crystal  space group  system  functional  remark  result
monoclinic ordered Sc0.125Al0.875N  Cm, no. 8  Mo-on-Sc substitution (Mo_Sc), alloy with ordered site occupancies  HSE  -  zero phonon line (electron capture at charge +2) 3.44 eV; relaxation energy (electron capture at charge +2) 0.76 eV; mean phonon energy (electron capture at charge +2) 98 meV; lower bound on the Huang Rhys factor (electron capture at charge +2) 7.8; classical barrier to nonradiative capture (electron capture at charge +2) 2.38 eV; emission peak if radiative (electron capture at charge +2) 2.68 eV
gas-phase reaction YCl2(hmds) → YCl2 + hmds  -  hmds: bis(trimethylsilyl)amido  CCSD(T)//PBE0-D3(BJ)  not checked against measurements  bond dissociation enthalpy at 298 K 512.0 kJ/mol
O_3≡Si• center near the Si(001)/nitrided SiO2 interface  -  5.9 Å from interface 1 on the amorphous SiO2 side, E_F at the valence-band top of Si, relative to molecular H2  r²SCAN  one site in one model; not checked against measurements  formation energy from the H-passivated site (charge +1) 1.97 eV; formation energy from the H-passivated site (charge 0) 1.77 eV; formation energy from the H-passivated site (charge -1) 3.31 eV
amorphous multicomponent oxide with In, Ga and Zn cations in a mole ratio of 1:1:4  -  O atom (bonded to 1 In and 3 Zn; 3.23 Å from the defect) at interstitial H (charge +1; as a hydroxyl; nearest metals Zn at 2.3 Å, Ga at 2.5 Å, Zn at 2.5 Å, In at 2.6 Å and Zn at 2.9 Å)  r²SCAN  not checked against measurements; a learned potential made the glass; includes a lasting rearrangement of the glass; without the cell's charged background, about 0.2 eV higher per unit of positive charge; with the core hole its sign may differ  initial-state O 1s binding-energy shift (relative to its element's mean in the defect-free film) 0.00 eV; initial-state O 1s binding-energy shift (relative to the same atom without the defect) 0.39 eV
Ga-doped Si3Ge (P-4m2, 2.08% of Ge sites substituted, 2.5×10²⁰ cm⁻³)  -  long-range-ordered alloy, regularly spaced neutral dopants, constrained to the pristine r2SCAN cell, no SO coupling  LAK on r²SCAN geometries  the same calculation in HSE06 missed its lab check  calculated change in the band gap (undoped host with as many holes in jellium) 0.005 eV; optical effective mass (undoped host with as many holes in jellium) 0.331 m_e; unscreened plasma energy (undoped host with as many holes in jellium) 1.02 eV
gas-phase reaction SnCpCl3 → SnCpCl2 + Cl  -  -  ωB97M(2)//PBE0-D3(BJ)  -  bond dissociation enthalpy at 298 K 359.8 kJ/mol
H-covered GaN(0001), strained by +1.5% in its plane  -  reaction H* + H* → H2(g) (recombinative desorption) at two neighbouring top atoms (Ga-H and Ga-H), three-quarters of the surface atoms H-terminated, A = 1.08 nm² per cell  HSE06-D3(BJ)//r²SCAN+rVV10  r2SCAN+rVV10 missed its lab check on barriers  activation barrier 2.64 eV; reverse barrier (from the adsorbed products) 0.33 eV
sinoite (disilicon dinitride oxide)  -  Cl interstitial (Cl_i), μ_i = μ_i(pure element) for every species  r²SCAN with HSE06 band edges  a lower state may be missing; not checked against measurements  formation energy with Fermi level in mid gap 1.39 eV; most stable charge with Fermi level in mid gap -1 e
hexagonal Al5W  P6322, no. 182  Al vacancy (V_Al), crystallographic position 2d, occupied by Al in the ideal crystal  r²SCAN  -  relaxation volume (216-site supercell) -3.5 Å³; distance from the vacant site to the nearest Al atom 2.65 Å
isolated Zr⁰–Xe⁰ atom pair  -  lowest-lying state found, central collision (b = 0), energy in the centre-of-mass frame  scalar-relativistic ωB97M-V  not checked against measurements  distance of closest approach (at 1 eV) 2.552 Å; distance of closest approach (at 3 eV) 2.265 Å; distance of closest approach (at 10 eV) 1.934 Å; distance of closest approach (at 30 eV) 1.621 Å; distance of closest approach (at 100 eV) 1.280 Å; distance of closest approach (at 300 eV) 0.978 Å
pristine (001) facet of monoclinic-phase HfO2  -  ordered monolayer of the alcohol C8H18O (R-OH → RO* + H*, R = octyl, H* on a surface anion), surface density 2.53 molecules per nm², 2 in each cell  r²SCAN+rVV10 on rev-vdW-DF2 geometries  this kind of calculation missed its lab check; such changes were mostly too negative  change in work function on coating (the step in the vacuum level, with no band bending) -1.02 eV
180° polarization domain wall on (11-20) in wurtzite-structure AgI  -  IDB in the armchair configuration  r²SCAN+rVV10  not checked against measurements  change in polarization across the wall 43.6 μC/cm²
Cu3Al  Pmmn  Cl on Al's site, with the a axis shorter than b  r²SCAN  -  relaxation volume (192-site supercell) 7.9 Å³; distance from the defect atom to the nearest Cu atom 2.55 Å; displacement of the Cl defect atom from the center of its site 0.13 Å; Bader charge of the Cl defect atom -0.60 e
N on O's site in amorphous InGaZnO4 of low density (5.53 g/cm³)  -  at an O site originally bonded to Ga at 1.83 Å, Zn at 1.98 Å, In at 2.16 Å, Zn at 2.49 Å  r²SCAN  a learned potential made the glass; not checked against measurements, and a related check on crystals missed; a single hole may be bound too weakly; one site in one model  transition level below conduction band (+1/0) 1.39 eV; transition level below conduction band (0/-1) 0.45 eV; transition level above valence band (+1/0) 0.01 eV; transition level above valence band (0/-1) 0.94 eV
the gas-phase reaction [InEt]2 → 2 InEt  -  -  CCSD(T)//PBE0-D3(BJ)  -  dissociation enthalpy at 298 K 37.4 kJ/mol
Si4O5N2/Si(001) interface  -  Si dangling bond (backed by three Si, a model of the Pb1 centre) with added OH near the interface, Si side of interface 2, d = 1.1 Å  HSE  one site in one model; the site was built around H, so may be tight; a lower structure may be missing; not checked against measurements  passivation reaction energy (negative if exothermic) exchanging atoms with O2 molecules and H2 molecules (Fermi level at mid-gap of Si) -3.72 eV; passivation reaction energy (negative if exothermic) from H2O, releasing 1/2 H2 (Fermi level at mid-gap of Si) -1.11 eV
bare Mo(110) slab  -  reaction MoCl5 → MoCl4* + Cl* at a full inhibitor layer of methanethiol (bound by MeSH → CH3S* + ½ H2; 7.8 per nm²), surface cell area 1.54 nm², p = 10 Pa  transition-state theory on optB88-vdW//r²SCAN+rVV10  not checked against measurements; an unconfirmed saddle; each molecule is taken to wait as the bound ion; the adsorbed precursor is ionized, so this holds only at about one per cell; with estimated vibrations  log10 of the rate constant of the reaction from the adsorbed state in s⁻¹ (400 °C) 0.7
hexagonal cadmium sulfide  -  C-on-S substitution (C_S)  r²SCAN+rVV10  this charge state isn't settled  distance from the C atom to its nearest neighbour, S (charge +2) 1.67 Å; displacement of the C atom from the lattice site (charge +2) 2.43 Å
the product complex of the gas-phase ligand exchange InCl3 + Zn(C2H5)2 → In(C2H5)Cl2 + Zn(C2H5)Cl  -  singlet  ωB97M-V//ωB97X-D3(BJ)  not checked against measurements  enthalpy at 298 K relative to the separated reactants -172.2 kJ/mol
2×1-reconstructed Si(001), otherwise Br-terminated  -  reaction Si2H6(g) → Si2H5* + H* (dissociative adsorption) at the two atoms of one dimer (bare Si and bare Si), 2.36 nm² surface cell  rev-vdW-DF2//r²SCAN+rVV10  not checked against measurements  adsorption energy before reaction (negative if bound) -0.58 eV; reaction energy (from the separated reactants to the product) -2.20 eV
isolated Sc⁰–Rh⁰ atom pair  -  lowest-energy state found, classical scattering from the repulsive branch, as a function of c.m. collision energy  scalar-relativistic MP2  not checked against measurements; far from CCSD(T), as second order isn't enough  momentum-transfer cross section (at 100 eV) 3.63 Å²; momentum-transfer cross section (at 300 eV) 2.37 Å²; momentum-transfer cross section (at 1000 eV) 1.34 Å²; momentum-transfer cross section (at 3000 eV) 0.680 Å²
P21/c Hf0.75Zr0.25O2 with 3.12% of the cations replaced by Sr, charge-balanced by O vacancies at 1.56% site concentration  -  cell and ions relaxed to zero stress, single Hf23Zr8SrO63 SQS cell  DFT-LDA  -  mean static permittivity (at fixed strain) 18.0; lowest principal static permittivity (at fixed strain) 14.9; middle principal static permittivity (at fixed strain) 18.8; highest principal static permittivity (at fixed strain) 20.3
gas-phase ion-pair formation e⁻ + BMe(NMe2) → B(NMe2)⁺ + CH3⁻ + e⁻  -  -  ωB97M-V//ωB97X-D3(BJ)  not checked against measurements  thermochemical threshold energy at 0 K 11.19 eV
amorphous SiO2 with 4.1 OH per nm²  -  reaction O-[C3H9Si]* + TaCl5 → O-TaCl4* + [C3H9Si]Cl at a full inhibitor layer of (dimethylamino)trimethylsilane (bound by SiMe3(NMe2) + H* → SiC3H9* + C2H7N; 2.8 per nm²), 1.45 nm² cell, gas at 10 Pa  transition-state theory on HSE06-D3(BJ)//r²SCAN+rVV10  not checked against measurements; an unconfirmed saddle; one patch of a glass that a learned potential made; the slab has a lower form; with estimated vibrations  log10 of the net rate per site in s⁻¹, ignoring competing reactions (250 °C) -8.4; log10 of the net rate per site in s⁻¹, ignoring competing reactions (400 °C) -6.3; log10 of the net rate per site in s⁻¹, ignoring competing reactions (550 °C) -4.8
the gas-phase dissociation WOCl4(C2H4)⁺ (rearranged) → WOCl4⁺ + C2H4  -  -  ωB97M-V//ωB97X-D3(BJ)  not checked against measurements  dissociation energy at 0 K 1.22 eV
perovskite CaTiO3 with 2 La for Ca and 2 Ga for Ti in 8 formula units  -  one quasi-random cell, stress-free, space group Pm, pseudocubic axes a ≤ b ≤ c, single domain at 0 K and fixed strain  r²SCAN+rVV10 with PBEsol's Born charges and ε∞  this method missed its lab check; the perovskite cell's tilts and polarity may come from its cation order; functionals disagree over twofold along one direction; the cell is polar, so this may be a frozen ferroelectric's response; r2SCAN+rVV10 overestimates undoped CaTiO3's permittivity  mean static permittivity 201; static permittivity along a 254; static permittivity along b 268; static permittivity along c 80.6
amorphous In-Ga-Zn oxide (In:Ga:Zn = 3:1:2)  -  O atom (bonded to 3 In and 1 Zn; 3.33 Å from the defect) at an O vacancy holding one H (charge +1; as H on metal; the missing O was bonded to 3 In and 1 Zn; nearest metals Zn at 1.8 Å, In at 2.1 Å, In at 2.5 Å, In at 2.6 Å and Zn at 3.6 Å)  r²SCAN  not checked against measurements; a learned potential made the glass; without the cell's charged background, about 0.2 eV higher per unit of positive charge; with the core hole its sign may differ  initial-state O 1s binding-energy shift (relative to its element's mean in the defect-free film) 0.19 eV; initial-state O 1s binding-energy shift (relative to the same atom without the defect) -0.06 eV
polar orthorhombic (Pca21) Hf0.5Zr0.5O2 with Y on 6.25% of the cation sites and compensating vacancies on 1.56% of the O sites  -  lattice-matched to the polar phase's (111) plane under -1% biaxial strain, own minimum-energy orientation, cation disorder from a single Hf15Zr15Y2O63 SQS  HSE06 on r²SCAN+rVV10 geometries  not checked against measurements  highest filled level relative to the polar Pca21 film's (aligned at the anions) 0.00 eV; lowest empty level relative to the polar Pca21 film's (aligned at the anions) -0.01 eV
cleavage of hydrogen from surface-bound SiH2I2, with SiHI2 and H both staying adsorbed, on NbSi2(10-12) terminated by silicon  -  -  optB88-vdW//rev-vdW-DF2  not checked against measurements; an adsorbate has partly split  reaction energy (each species adsorbed separately) -0.18 eV
HfO2:C (Pca2₁, C on 6.25% of cation sites)  -  at zero stress, single quasirandom Hf30C2O64 supercell without domain walls, tensor axes: 1 long axis, 3 along P (P = 0 in fluorite)  HSE  not checked against measurements  elastic constant C44 82 GPa; elastic constant C55 73 GPa; elastic constant C66 110 GPa
gaseous IrBr2  -  name: iridium dibromide  ωB97M-V//ωB97X-D3(BJ)  not checked against measurements; a ground state's spin is unsure  adiabatic ionization energy 9.76 eV
vanadium substituting for Mo next to a vacancy of Te in an isolated, free-standing 2H-MoTe2 monolayer  -  -  r²SCAN+rVV10  not checked against measurements  formation energy when neutral (from bcc V, bcc Mo and solid Te) 2.53 eV